Computed values

unsupported (-111) nanosheet comprising 5 cationic layers of m-HfO₂ (P21/c), with 6 H2O taken up on each face per 44 Å² cell
functional: r2SCAN+rVV10
remark: not checked against measurements; some molecules are loosely bound and turn easily; sensitive to the arrangement of H; the k-mesh can miss a band edge
ionization energy averaged over both surfaces: 5.74 eV
E_ea averaged over the two sides: 1.10 eV
calculated energy band gap (counting any surface states): 4.65 eV

the reaction SiCH3* + H* → CH4* + Si* on Si-terminated NiSi2(111)
functional: r2SCAN+rVV10//rev-vdW-DF2
remark: the same calculation in rev-vdW-DF2 missed its lab check
E_a relative to separately adsorbed reactants: 2.02 eV

amorphous multicomponent oxide with In, Ga and Zn cations in a mole ratio of 2:1:3, O atom (neighbours Ga at 1.87 Å (which has 4 O), Zn at 2.13 Å (4 O), In at 2.20 Å (5 O), In at 2.26 Å (4 O); 2.77 Å from the defect) at an O vacancy (charge +1; the missing O was bonded to 2 In and 1 Zn; nearest metals In at 2.1 Å, In at 2.3 Å, Zn at 2.3 Å, In at 3.0 Å and In at 3.2 Å)
functional: LAK on r2SCAN geometries
remark: not checked against measurements; a learned potential made the glass; this form is never the stable one in HSE06
¹⁷O Fermi contact term: -61.4 MHz
¹⁷O hyperfine principal value (smallest in magnitude): -51.5 MHz
¹⁷O hyperfine principal value (intermediate in magnitude): -51.8 MHz
¹⁷O hyperfine tensor eigenvalue of greatest magnitude: -80.8 MHz

CH2N adsorbed on Al-terminated θ-CuAl2(001)
functional: rev-vdW-DF2
remark: this method missed its lab check
energy of formation from CH₄(g), NH₃(g) and H₂(g): 0.51 eV

amorphous Si3N4 with 4.3 F and 4.3 NH per nm², band of the Si-F stretch of F bonded to Si (the lower in wavenumber of 2 such; 4 modes per cell), 1.2 nm² cell
functional: r2SCAN+rVV10
remark: such values missed their lab check in r2SCAN+rVV10; one small patch, and a learned potential made the glass; less sure, as it couples to atoms that were held
lowest harmonic frequency in the band: 848 1/cm
maximum harmonic wavenumber among the band's modes: 889 1/cm
harmonic vibrational wavenumber for light polarised along the surface normal: 878 1/cm
harmonic wavenumber for an electric field parallel to the surface: 871 1/cm

the reaction CH2NH* → CH2N* + H* on Si-terminated PtSi(011) (axes b < a < c)
functional: harmonic transition-state theory on rev-vdW-DF2
remark: this method missed its lab check on barriers
200 °C forward rate constant, log10(k/s⁻¹): -0.3
300 °C forward rate constant, log10(k/s⁻¹): 2.1
400 °C forward rate constant, log10(k/s⁻¹): 3.9
base-10 logarithm of the per-site reverse rate constant in s⁻¹ at 300 °C and unit coverages: 2.2
log10 γ at 300 °C, γ = reaction probability per gas-surface collision: 0.0

the reaction SiHBr2* → SiBr2* + H* on Si-terminated hexagonal MoSi2(10-11)
functional: harmonic transition-state theory on rev-vdW-DF2
remark: this method missed its lab check on barriers; the surface itself rearranges; no saddle, as the path falls straight to the products
200 °C forward rate constant, log10(k/s⁻¹): 12.6
300 °C forward rate constant, log10(k/s⁻¹): 12.5
400 °C forward rate constant, log10(k/s⁻¹): 12.5

amorphous SiO2 with 4.1 OH per nm², surface O atom (bonded to H and Si, and to Al of the adsorbate; donating an H bond to O; 0.1 Å below the adsorbate-free surface's top heavy atom) beside intact adsorbed AlMe2Cl, coverage 0.69 per nm²
functional: r2SCAN on r2SCAN+rVV10 geometries
remark: one small patch, and a learned potential made the glass; the surface is metastable, as it has a lower form
ground-state Bader charge of O: -1.58 e
Bader charge on O in the core-hole state, including the charge of the hole: -0.93 e

Ga₂O₃ in the amorphous phase, O atom (bonded to 4 Ga; 3.42 Å from the defect) at interstitial H (charge -1; as a hydroxyl; nearest metals Ga at 2.4 Å, Ga at 2.7 Å, Ga at 2.8 Å, Ga at 2.9 Å and Ga at 3.1 Å)
functional: r²SCAN
remark: not checked against measurements; a learned potential made the glass; metals trap two of the electrons, and in HSE06 such forms are almost never as stable as charge +1; without the cell's charged background, about 0.2 eV higher per unit of positive charge; with the core hole its sign may differ
initial-state contribution to the O 1s binding energy shift from the average over O atoms in the defect-free film: 0.36 eV
O 1s binding energy shift without final-state effects, relative to the same atom in the absence of the defect: 0.17 eV

solution-phase reaction SiF₃(CH₃) + HF → CH₄ + SiF₄ (solvent: water), undissociated molecules at 1 mol/L in pure water, no explicit solvent
functional: DLPNO-CCSD(T)/CBS//B3LYP-D4 plus ωB97M-V/SMD solvation
remark: checked against only a few measurements; the continuum hydrates HF too weakly
free-energy change ΔG from reactants to products at 25 °C: -99.3 kJ/mol

the third intermediate in the aqueous cleavage of the Si-O bond of SiF3-OSi(OH)3 (a cluster model of SiO2) by OH⁻ with N(CH3)4⁺, 3 further explicit waters, etchant at 1 mol/L, its parts already together, associative path; at this point: adduct
functional: ωB97M-V/SMD//B3LYP-D4
WBI of the Si–O bond to the leaving group: 0.31
charge of the central Si in Knizia's intrinsic atomic orbital scheme: 1.94 e
intrinsic atomic orbital (IAO) charge of the departing oxygen: -0.85 e

gaseous W(OH)4, name: tetrahydroxotungsten
functional: ωB97M-V without VV10//ωB97X-D3(BJ)
remark: not checked against measurements
static isotropic electronic polarizability α_iso: 9.68 Å3

bare Cu(111), H2O adsorbed on a full inhibitor layer of ethanol (bound by EtOH → C2H5O* + ½ H2; 4.7 per nm²), 1.48 nm² cell
functional: r2SCAN+rVV10
remark: this method missed its lab check on layers' densities and losses; includes a rearrangement of the surface
E_ads of the molecule (negative = bound): -0.53 eV

AlAs, substitutional Ba on the Al site (Ba(Al))
functional: HSE
remark: not converged with the cell's size; not checked against measurements
transition level ε(+/0) measured from the VBM: 0.70 eV
transition level ε(+/0) measured down from the CBM: 1.39 eV

one Ga atom on free-standing graphene with a divacancy whose 4 rim atoms are alternately substituted by N and O, at the transition state for passing through
functional: r2SCAN+rVV10
absolute out-of-plane displacement from the sheet mid-plane: 0.00 Å
Bader charge of Ga: 1.77 e
Ga magnetic moment (Hirshfeld): 0.00 μB
spin moment of the whole cell (N↑ − N↓): 0 μB
minimum Ga–N distance: 1.84 Å
minimum Ga–O distance: 1.94 Å

solid Zn(C7H10N2)(acac)2 (C7H10N2 has SMILES CN(C)c1ccncc1), molecular crystal, space group Fdd2, 2 formula units per primitive cell
functional: rev-vdW-DF2
remark: this method missed its lab check on differences between like compounds; this functional's sublimation energies depend on the pseudopotentials
sublimation energy at 0 K without ZPE: 195.5 kJ/mol
enthalpy of sublimation at 298 K, estimated as the static sublimation energy minus 2RT: 190.5 kJ/mol
static sublimation energy without molecular relaxation: 203.5 kJ/mol
energy change upon gas-phase geometry optimization of a molecule extracted from the crystal: -8.1 kJ/mol